Calculated properties

Ta2CrIr in P4/mmm, at 16 GPa by DFT (r2SCAN) -> average volume per atom 14.5 Å3/atom
monoclinic intermetallic HfPtHg in P2_1/m by hybrid DFT (HSE06) -> near-Fermi-level density of states (DOS, window half-width ≈ 0.4 eV) 0.350 states/eV per atom
rhombohedral BaAu3Si (barium gold silicide) in R3m by hybrid DFT (HSE06) -> average volume per atom 23.4 Å3/atom
cubic NiSi (nickel silicide) in Fm-3m by hybrid DFT (HSE06) -> calculated band-gap energy 0.00 eV; vs observed: NiSi (Pnma): band gap 0 eV (metallic, no gap)
orthorhombic HgSbS3 in Cmc2_1 by r2SCAN+D3(BJ) (remark: without LO-TO splitting) -> ω_max(Γ) 333 cm⁻¹
cubic Sc3InN4 (scandium indium nitride) in Pm-3m, external pressure of 3 GPa by DFT (PBEsol) (remark: without LO-TO splitting) -> ω_max(Γ) 542 cm⁻¹
monoclinic OsTlOCl4 in C2/m, under biaxial strain of +3% in the (100) plane, other dimensions fixed by hybrid DFT (HSE06) -> calculated band-gap energy 0.00 eV
orthorhombic Ti2CoP (titanium cobalt phosphide) in Amm2 by HISS -> near-Fermi-level density of states (DOS, window half-width ≈ 0.2 eV) 0.661 states/eV per atom, ⟨vF⟩ 2.754 10⁵ m/s